Within r²SCAN+rVV10, tricarbonyl(trimethylenemethane)ruthenium adsorbed on a full inhibitor layer of 1,2-ethanedithiol (bound by ethanedithiol → C2H5S2* + ½ H2; 3.4 per nm²) on bare TiN(100) (1.78 nm² cell) (remark: its electronic state is in doubt; the reference layer relaxed to a lower form) is found to have a shortest distance from the molecule's O to the surface's Ti of 2.87 Å, a height of the precursor's Ru above the undisturbed layer's top heavy atom of 1.9 Å and a net Bader charge of the adsorbed molecule of -0.06 e.